Computed values

crystal; case; functional; vertical height h between the lowest and highest atoms [Å]; mean outward NN displacement Δr around the defect [Å]; largest displacement of a host atom [Å]
MoTe₂ (molybdenum ditelluride); neutral Mo antisite on the Te site (site 1 of 2) in a sheet, supercell size: 36 atoms; DFT-PBE; 4.253; 0.023; 0.225